Computed values

Task: estimate the r2SCAN+rVV10 result for the removal of one surface atom as H2O(g) on HCl-modified α-Al2O3(0001) (15.3 molecules/nm² adsorbed on the bare surface) (1.37 nm² cell) (remark: not checked against measurements; a rebuilt layer, which a real surface needn't reach; an upper bound).
Answer: E_rem, lowest value among the sites found, any ligands sourced from the surface 1.69 eV

Q: What does PBEsol + Boltzmann transport with a constant relaxation time give for LaIrGe [I41md, #109] (r2SCAN structure) (remark: the same calculation in r2SCAN missed its lab check on Hall coefficients for a constant mean free path)?
A: The ordinary Hall coefficient R0 at 295 K in a weak field parallel to a (negative for electron-like carriers) is 5.32 ×10⁻¹⁰ m³/C, the ordinary Hall resistivity per unit field ρH/B at 295 K for weak B along c (negative for electron-like conduction) is -3.22 ×10⁻¹⁰ m³/C and the ordinary ⟨RH⟩ (295 K, B → 0, orientation average) is 2.47 ×10⁻¹⁰ m³/C.

Task: estimate the DFT (r2SCAN) result for Ir on Ga's site in InGaZnO4 [P2/m] (Ga and Zn ordered in rows, charge +2).
Answer: Ga Bader charge (mean of 2 atoms, 3.4 Å from defect centre) 1.93 e, Zn Bader charge (mean of 4 atoms, 3.4 Å from defect centre) 1.35 e and net atomic charge from Bader analysis for one In atom 3.7 Å from the center of the defect 1.95 e

Task: estimate the transition-state theory on r2SCAN+rVV10 result for the reaction O-H* + HfCp(NMe2)3 → O-Hf(C5H5)(NMe2)2* + HNMe2 (HfCp(NMe2)3 = (cyclopentadienyl)tris(dimethylamido)hafnium) at a full inhibitor layer of 2,2,6,6-tetramethyl-3,5-heptanedione (enol) (bound by Hthd + OH* → C11H19O2* + H2O; 1.4 per nm²) on amorphous SiO2 surface bearing 4.1 OH groups per nm² (1.45 nm² cell, gas at 10 Pa) (remark: not checked against measurements; one patch of a glass that a learned potential made; the reference layer relaxed to a lower form; the slab has a lower form; with estimated vibrations).
Answer: log10 of the net turnover frequency in s⁻¹ at 150 °C, neglecting competing reactions -12.6, log10 of the net turnover frequency in s⁻¹ at 250 °C, neglecting competing reactions -11.3 and log10 of the net turnover frequency in s⁻¹ at 350 °C, neglecting competing reactions -10.4

Q: What does r2SCAN with spin–orbit coupling give for rock-salt TaC (remark: not checked against measurements; the phonons aren't converged)?
A: The ρλ at constant λ is 7.02 ×10⁻¹⁶ Ω m².

Task: estimate the rev-vdW-DF2 result for the reaction N2H4* → NH2NH* + H* on Rh(211) precovered with 9.4 NH per nm² (1.07 nm² cell) (remark: not checked against measurements).
Answer: reaction energy E_rxn, non-interacting separate adsorbates -0.18 eV

Q: What does r2SCAN+rVV10 give for the reaction Si-OH + NH3 → Si-NH2 + H2O of one molecule with one Si-OH bond in Si36O75H6 model of amorphous SiO2 with a 1:6 OH-to-Si ratio (at one 1.61 Å bond picked for a low transition state, with the attacked Si bonded to 4 O, and the leaving O to 1 H and 1 Si at an angle of 125° to the bond) (remark: the glass is a bond-switching model; other bonds change too)?
A: The zero-point contribution to the precursor-state energy (referenced to the gas-phase molecule and pristine glass) is 0.16 eV.

Task: estimate the ωB97X-D3(BJ) result for gaseous AlCl2(SMe)⁺ (doublet, cation of: dichloro(methanethiolato)aluminium).
Answer: Al–Cl distance (center to ligand) 2.026 Å, internuclear separation R(Al–S) 2.334 Å, Cl–Al–Cl valence angle 138 °, smallest chlorine–aluminum–sulfur angle 110 ° and largest Cl–Al–S bond angle 112 °

Q: What does DFT-LDA give for wz-Al0.75Sc0.25N with a cation-site Y concentration of 16.7% (stress-free, one quasi-random Al28Sc12Y8N48 cell)?
A: The static relative permittivity εr normal to c at constant strain is 10.69 and the low-frequency dielectric constant for E ∥ c, clamped cell is 15.21.

Q: What does ωB97X-D3(BJ) give for gaseous HCl (name: hydrogen chloride)?
A: The internuclear separation R(Cl–H) is 1.277 Å.

Task: estimate the DD-r2SCAN + one-dimensional multiphonon theory with HSE06 coupling result for a vacancy on the zirconium sublattice in ordered Hf0.5Zr0.5O2 [Pc, #7] (net spin 1 μB at charge -1 and 0 μB at charge -2) (remark: the host also self-traps holes; from an extrapolated curve; near or past the s-wave limit, so it only shows fast capture; such values missed their lab check badly, and real capture can be far faster).
Answer: hole capture cross section by direct multiphonon emission at room temperature for the defect in charge state -2 2.7e-14 cm²

Q: What does ωB97M(2)//PBE0-D3(BJ) give for the gas-phase reaction Y(MeCp)3 + NH3 → Y(MeCp)2(NH2) + MeCpH (remark: not checked against measurements; the saddle lies below the separated products; the barrier from the reactants' complex may be much higher)?
A: The apparent enthalpy barrier of the single step at 298 K, relative to infinitely separated reactants is 63.3 kJ mol⁻¹.

Q: What does RPBE//rev-vdW-DF2 give for SiH4 adsorbed on a (111) iridium surface already carrying 1.9 acetylacetonate groups per square nanometer (1.61 nm² cell, acac: acetylacetonate) (remark: the same calculation in rev-vdW-DF2 missed its lab check on clean surfaces; an adsorbed state may be short-lived; it may split as it lands)?
A: The Ead (negative = bound) is 0.16 eV.

Q: What does r2SCAN on r2SCAN+rVV10 geometries give for reacted AlMe3 (split into C2H6Al (on Hf and O) and CH3 (on Hf)) on clean monoclinic HfO2(001) slab (coverage 0.95 per nm²) (remark: the surface is metastable, as it has a lower form; other products may be lower)?
A: The ΔVL on adsorption with respect to the adsorbate-free substrate is -0.13 eV.

Q: What does DFT-LDA give for wz-ZnO with a cation-site Be concentration of 25% ((0001) film at +3% biaxial strain, one quasi-random Zn36Be12O48 cell) (remark: not checked against measurements)?
A: The √(C33^D/ρ) is 6.73 km/s.

Q: What does r2SCAN+rVV10//ωB97M-V give for the gas-phase reaction SiI(CH3)3 → Si(CH2)(CH3)2 + HI (remark: the same calculation in ωB97M-V missed its lab check on main-group barriers; the saddle lies below the separated products)?
A: The one-step enthalpy of activation, 298 K is 272.9 kJ mol⁻¹.

Q: What does DFT (r2SCAN) give for a Zn atom (bonded to 4 O; 3.10 Å from the defect) at an O vacancy holding one H (charge -1; as H on metal; the missing O was bonded to 2 In and 2 Zn; nearest metals Zn at 1.8 Å, In at 2.0 Å, In at 2.3 Å, Zn at 2.4 Å and Zn at 3.3 Å) in amorphous InZnO_x (In/Zn = 1/3) (remark: not checked against measurements; a learned potential made the glass; it may ionize in a larger cell; metals trap two of the electrons, and in HSE06 such forms are almost never as stable as charge +1; without the cell's charged background, about 0.2 eV higher per unit of positive charge; with the core hole its sign may differ)?
A: The ΔEB(Zn 1s, initial state) with respect to the pristine-film Zn average is 0.04 eV and the ΔEB(Zn 1s, initial state) with respect to the same site in the defect-free cell is -0.01 eV.

Task: estimate the DFT (PBEsol) result for the rhenium–vacancy pair moving on the ruthenium sublattice in hexagonal close-packed Ru (path: the lowest for long-range travel).
Answer: migration barrier Em 2.48 eV

Q: What does PBE0-D3(BJ)//ωB97X-D3(BJ) give for gaseous CF2CFCF2 (name: pentafluoroallyl radical) (remark: this method's mean absolute error is over its lab check's limit)?
A: The adiabatic electron affinity is 1.16 eV.

Q: What does hybrid DFT (HSE06) give for zinc-site lithium complexed with a vacancy on the zinc sublattice in B4 ZnO (charge -2, spin 1/2, about C1 symmetry, nucleus: O with 4 Zn at 1.97 to 1.99 Å, 3.01 Å from the atom with the most spin)?
A: The spin-up minus spin-down p occupation in the atom's PAW sphere is 0.018 electrons.

Task: estimate the harmonic transition-state theory on rev-vdW-DF2 result for the surface reaction AlFI2_ads → AlI2_ads + F_ads on CoAl(110), Al/Co termination (remark: this method missed its lab check on barriers; the barrier may be too low, as DFT didn't follow the whole path).
Answer: log10 of the reactive sticking probability at 300 °C 0.0

Task: estimate the r2SCAN+rVV10 result for CoCp(CO)2 adsorbed on Si(100)-(2×1), with one OH and one H on each dimer, and every OH on the same side of the row (coverage 0.85 per nm², intact).
Answer: sum of the net atomic Bader charges over the adsorbate 0.05 e and adsorption-induced vacuum level shift -0.19 eV

Q: What does harmonic transition-state theory on optB88-vdW//rev-vdW-DF2 give for MoO(OH)(ads) → MoO(ads) + OH(ads) on Mo(111) (remark: the same calculation in rev-vdW-DF2 missed its lab check on barriers; no saddle was found on the path)?
A: The log10 k_fwd (s⁻¹) at 200 °C is 7.9, the log10 k_fwd (s⁻¹) at 300 °C is 9.1, the log10 k_fwd (s⁻¹) at 400 °C is 10.0 and the base-10 logarithm of the per-site reverse rate constant in s⁻¹ at 300 °C and unit coverages is 11.8.

Q: What does B3LYP-D4/C-PCM with no outer waters give for [NbOF2(OH)3]2− in water (octahedral, singlet)?
A: The largest harmonic wavenumber is 3811 cm⁻¹.

Task: estimate the ωB97X-D3(BJ) result for gaseous Re(NH2)⁺ (sextet, cation of: amidorhenium).
Answer: ZPE correction 0.649 eV

Q: What does DFT (r2SCAN) give for a Ga atom (bonded to 4 O; 3.35 Å from the defect) at interstitial H (charge -1; as a hydroxyl; nearest metals Ga at 2.4 Å, Zn at 2.5 Å, Zn at 2.5 Å, Zn at 2.6 Å and Zn at 3.0 Å) in amorphous GaZnO_x (Ga/Zn = 1/2) (remark: such values missed their lab check; a learned potential made the glass; it may ionize in a larger cell; metals trap two of the electrons, and in HSE06 such forms are almost never as stable as charge +1; the sign means little, as η is near 1)?
A: The ⁷¹Ga C_Q is -11.6 MHz and the quadrupolar asymmetry is 0.98.

Q: What does DFT (r2SCAN) give for an ordered alloy with S on 1 of 8 P sites in InP [F-43m] (neutral In8P7S cell of symmetry F-43m, in shear on (111) along [11-2], other stresses relaxed)?
A: The strain normal to the shear plane at 21% shear strain is 0.4 %, the strain normal to the shear plane at 24.5% shear strain is 0.1 %, the strain normal to the shear plane at 28% shear strain is -0.3 %, the strain normal to the shear plane at 31.5% shear strain is -0.7 %, the strain normal to the shear plane at 35% shear strain is -1.2 % and the strain normal to the shear plane at 38.5% shear strain is -1.8 %.

Q: What does HISS + transition-state theory with a kT/h prefactor give for a threefold-coordinated Ga atom with one dangling bond and three As neighbours, near the interface between HfO2 and GaAs(110) (1.0 Å into the GaAs from interface 1, the upper (110) face of GaAs against HfO2, total charge 0, reaction: Ga• + H2 → Ga-H + H) (remark: one path at one site in one model; the H2 is bound to the site; the released atom ends up bonded, not free; an end point may not be fully relaxed; the products have a lower arrangement; not checked against measurements)?
A: The log10 k_−1 (k_−1 in s⁻¹, reverse step, ZPE-corrected) at 125 °C is 7.8 and the log10 k_−1 (k_−1 in s⁻¹, reverse step, ZPE-corrected) at 400 °C is 10.1.

Q: What does r2SCAN+rVV10 give for polar orthorhombic HfO2 (space group Pca2_1) with 12.5% of the cations replaced by Sc and 12.5% by Nb (stress-free, one quasi-random Hf24Sc4Nb4O64 cell, lowest unconstrained path found for polarization reversal in 32 formula units) (remark: not checked against measurements)?
A: The barrier height for polarization switching is 51.7 meV per formula unit.

Q: What does ωB97M-V//ωB97X-D3(BJ) give for gaseous Mo(PF3)5 (name: pentakis(trifluorophosphine)molybdenum)?
A: The excess-electron orbital RMS radius (optimised anion) is 2.0 Å.

Q: What does hybrid DFT (HSE06) give for Ni on In's site in bixbyite In2O3 [Ia-3] (on the 8a site with 6 O neighbours at a mean 2.18 Å, with the pure elements as reservoirs) (remark: a hybrid suits this metal reservoir poorly; not checked against measurements)?
A: The formation energy ΔEf with the Fermi level at the center of the bandgap is 2.42 eV, the most stable charge state with the Fermi level at midgap is 0.00 e, the formation energy (charge +1, Fermi level at VBM) is 1.37 eV, the formation energy (charge 0, Fermi level at VBM) is 2.42 eV and the formation energy (charge -1, Fermi level at VBM) is 3.86 eV.

Task: estimate the optB88-vdW//rev-vdW-DF2 result for WAl4 [Cm, #8].
Answer: formation enthalpy at 298 K including harmonic vibrational contributions -0.170 eV per atom